Calculations on monoclinic Ba₂Pd₂SeS₃ [C2] with HSE12 (remark: doubtful: it includes the strain energy of another functional's geometry) yield an energy relative to the Pm order of -1.789 meV/atom.
With MS0, we obtain for rhombohedral Co₃Al₂ [R3̄m] (+1.6% [0001] uniaxial strain) a density of states within about 0.2 eV of the Fermi level of 0.231 states/eV per atom, a spin polarisation near the Fermi level of 59.38 % and a largest spin moment on one atom of 1.091 μB.
With HSE06, we obtain for orthorhombic Pb₂ZrSnO₆ [Pmm2] (biaxially strained by +2% in the (001) plane) a mean electron effective mass of 0.36 electron masses.
With PBEsol, we obtain for tetragonal U₂Pt₂In [P4/mbm] (remark: not the ground state) a volume of 21 Å³ per atom.
Calculations on tetragonal GeS₂ [I4̄2d] (biaxially strained by +2% in the (100) plane) with MS0 (remark: doubtful) yield a mean electron effective mass of 0.84 electron masses.
Calculations on hexagonal MnFe₃ [P6₃/mmc] with PBEsol (remark: doubtful) yield a lowest optical phonon at the zone centre (negative if imaginary) of 165.7 cm⁻¹.
Calculations on monoclinic Ag₂ZnSnSe₃Te [Cm] with HSE06 yield a volume of 28 Å³ per atom.
Calculations on Ti2Ni5 [R-3m] with MACE-MPA-0 (machine-learned potential) yield a formation energy of 0.1 eV per atom.